Computed values

GeCu2O4 in Fddd by GGA-PBEsol (remark: doubtful: it relaxed to a cell whose proportions differ from the given one's by over 8%; without LO-TO splitting) => top optical phonon 728 cm-1
Mo4S5Se3 in P3m1 by rVV10 => lowest optical phonon at the zone centre (negative if imaginary) 18.24 cm⁻¹
CsAlS2 in Ama2 by r²SCAN (remark: without LO-TO splitting) => top optical phonon 528 cm-1
MgGa2O4 in Cmcm by LDA (remark: doubtful) => hole mass (harmonic mean over directions) 1.625 m_e
WNi2 in P6/mmm by LDA => volume 12 Å³/atom
WIn2AsO8 in Cmmm, lattice parameters set to WIn2SbO8 values by HSE06 => calculated band gap 0.0 eV
ZnO in F-43m by AK13 => calculated smallest direct gap 1.819 eV; vs experimental value: band gap 3.27 eV (zinc blende)
ZrScPd4Zn6 in I4mm by r2SCAN+D3(BJ)+SOC (remark: doubtful: it includes the strain energy of another functional's geometry) => energy of mixing from ScPd2Zn3 and ZrPd2Zn3 in the P4mm structure 10.38 meV/atom
Cd2ZnSeTe2 in C222 by HSE06 => calculated band gap 0.9 eV
HgAsP in P3m1 by PET-OMAD-S (machine-learned potential) => shear modulus (Hill average) 13.30 GPa, Young's modulus (Hill average) 32.56 GPa, elastic constant C11 83.67 GPa, elastic constant C12 16.99 GPa, elastic constant C13 15.02 GPa, elastic constant C33 9.99 GPa
EuGe2-type BaSi2, -1.5% (11-20) biaxial strain by GGA-PBEsol => phonon-limited resistivity at 300 K 26 μΩ cm
AgCuSn in I4/mmm by GGA-PBEsol => energy of formation 0.0 eV/atom
Cs3NaS in Pm-3m, lattice parameters set to Cs3NaSe values by GGA-PBEsol => lowest optical phonon at the zone centre (negative if imaginary) 26.05 cm⁻¹
Ga3AlSbAs3 in Amm2 by r²SCAN (remark: doubtful: the gap is so narrow that the bands may be inverted) => mean electron mass 0.04 m_e
MnNi4Ga3 in R-3m by GGA-PBEsol => transverse speed of sound in a polycrystal 2.350 km/s, elastic Debye temperature 346.9 K
Nb2W5 in R-3m, +1% biaxial strain in the (0001) plane, other dimensions held by HSE06 => calculated band gap 0.0 eV
ScGa2Al2N5 in R3m, (0001) biaxial strain, ε∥ = +1%, ε⊥ = 0 by TASK => calculated smallest direct gap 3.694 eV
BeCd3SeTe3 in Cm, lattice parameters set to BeZn3SeTe3 values by r²SCAN => mean distance to the nearest neighbour 2.450 Å, mean distance from the Cd site to its 4 nearest neighbours 2.653 Å
Cu4Si in I4/m by HSE06 => elastic constant C33 167.2 GPa, elastic constant C44 72.02 GPa, Poisson's ratio (Hill average) 0.350, longitudinal speed of sound in a polycrystal 5.045 km/s, transverse speed of sound in a polycrystal 2.424 km/s, elastic Debye temperature 354.6 K
CsPbAlCl6 in P312 by TASK (remark: doubtful) => hole mass (harmonic mean over directions) 6.937 m_e
TiCu2Ge in P4/mmm by SevenNet-l3i5 (machine-learned potential) => volume 14 Å³/atom
InAlPSb in R3m, -1.2% axial strain in the [1-100] direction by GGA-PBEsol (remark: doubtful: differences from other cells or methods may come from unequal k-meshes, smearings or other settings; without LO-TO splitting) => top optical phonon 420 cm-1
wurtzite InSb in P63mc, +4.5% shear strain between [0001] and [1-100] by PBEsol+D3(BJ) (remark: doubtful: the gap is so narrow that the bands may be crossed or inverted) => calculated band gap 0.0 eV; vs experimental value: unstrained InSb (sphalerite, F-43m): band gap 0.17 eV (300 K, direct)
Zn3HgW2O8 in P1, +1.2% axial strain in the [001] direction by LC-ωPBE => calculated band gap 6.4 eV
BeCd3Te4 in Cm by PET-OMAD-S (machine-learned potential) => shear modulus (Hill average) 16.27 GPa, Young's modulus (Hill average) 43.33 GPa, highest zone-centre vibration of the computed cell 408.2 cm⁻¹, energy of mixing from CdTe and BeTe in the P63mc structure 46.69 meV/atom, Poisson's ratio (Hill average) 0.332, longitudinal speed of sound in a polycrystal 3.348 km/s
MgCd2Nd in Fm-3m by r²SCAN => energy of formation -0.3 eV/atom
Mg2ZnCdSe4 in I-4 by r2SCAN+D3(BJ) (remark: doubtful: it includes the strain energy of another functional's geometry) => energy of formation -1.1 eV/atom
La2PtAg in P4/mmm by GGA-PBEsol => density of states within about 0.2 eV of the Fermi level 0.985 states/eV per atom, mean Fermi velocity 4.196 10⁵ m/s, shear modulus (Hill average) 12.53 GPa, Young's modulus (Hill average) 35.56 GPa, elastic constant C11 89.83 GPa, elastic constant C12 68.60 GPa
AlInV2O8 in C2/m by LDA (remark: doubtful) => hole mass (harmonic mean over directions) 1.929 m_e
Sc3In3AlN7 in R3m by r²SCAN => hole mass (harmonic mean over directions) 0.549 m_e
CuSbS in Pmn2_1 by MACE-MPA-0 (machine-learned potential) => volume 20 Å³/atom
LiY2RuO6 in P2_1/c by AM05 (remark: not the ground state) => net moment 0.3 μB/atom